DFT results

| Compound | System | Functional | Remark | Result |
|---|---|---|---|---|
| gaseous [WI5]2 | - | PBE0-D3(BJ) | a ground state's spin is unsure | EBS(MS = 0) − E(S = 1) 0.8 kJ/mol |
| gaseous MoOCl2 | - | r²SCAN-D4//PBE0-D3(BJ) | - | energy of the broken-symmetry singlet relative to the triplet 17.3 kJ/mol |
| gaseous NiBr2 | - | ωB97M(2)//PBE0-D3(BJ) | - | EBS(MS = 0) − E(S = 1) 46.2 kJ/mol |
| gaseous Ru(iPr-amd)2 | iPr-amd: N,N'-diisopropylacetamidinato | ωB97M(2)//PBE0-D3(BJ) | - | EBS(MS = 0) − E(S = 1) 34.6 kJ/mol |
| gaseous NiI2 | - | ωB97M(2)//PBE0-D3(BJ) | - | EBS(MS = 0) − E(S = 1) 38.9 kJ/mol |
| gaseous WCl4 | - | ωB97M-V//PBE0-D3(BJ) | - | energy of the broken-symmetry singlet relative to the triplet 29.9 kJ/mol |
| gaseous MoCl4(thf)2 | thf: tetrahydrofuran | PBE0-D3(BJ) | - | EBS(MS = 0) − E(S = 1) 28.6 kJ/mol |
| gaseous NiHI | - | ωB97M(2)//PBE0-D3(BJ) | - | EBS(MS = 0) − E(S = 1) 14.5 kJ/mol |